Simulation summary

Formula & Space group & Functional & Remark & Result \\
\hline
Ba$_{2}$Fe$_{2}$OSe$_{2}$Br$_{2}$ & I4/mmm, #139 & CHGNet 0.3.0 (machine-learned potential) & doubtful: the cell is unstable against strain in DFT & isotropic shear modulus μ (Hill approximation) 12.48 GPa; aggregate Young's modulus Y (VRH) 34.44 GPa; elastic stiffness coefficient c$_{11}$ 57.34 GPa; elastic stiffness coefficient c$_{12}$ 50.16 GPa; elastic stiffness coefficient c$_{13}$ 36.07 GPa; elastic stiffness coefficient c$_{33}$ 69.08 GPa \\
In$_{2}$PAs & P4/mmm, #123 & PET-MAD-S 1.6 (machine-learned potential) & - & isotropic shear modulus μ (Hill approximation) 39.35 GPa; aggregate Young's modulus Y (VRH) 99.44 GPa; elastic stiffness coefficient c$_{11}$ 118.3 GPa; elastic stiffness coefficient c$_{12}$ 58.76 GPa; elastic stiffness coefficient c$_{13}$ 32.32 GPa; elastic stiffness coefficient c$_{33}$ 146.9 GPa \\
CaRh3Sn2 & P6/mmm & HSE & - & isotropic shear modulus μ (Hill approximation) 66.86 GPa; aggregate Young's modulus Y (VRH) 170.4 GPa; elastic stiffness coefficient c$_{11}$ 180.1 GPa; elastic stiffness coefficient c$_{12}$ 60.16 GPa; elastic stiffness coefficient c$_{13}$ 105.3 GPa; elastic stiffness coefficient c$_{33}$ 290.2 GPa \\
cubic RbCdCl$_{3}$ & Pm$\bar{3}$m, #221 & MACE-MPA-0 (machine-learned potential) & - & isotropic shear modulus μ (Hill approximation) 10.86 GPa; aggregate Young's modulus Y (VRH) 28.49 GPa; elastic stiffness coefficient c$_{11}$ 45.07 GPa; elastic stiffness coefficient c$_{12}$ 15.31 GPa; elastic stiffness coefficient c$_{44}$ 8.77 GPa; Poisson's ratio (Hill) 0.312 \\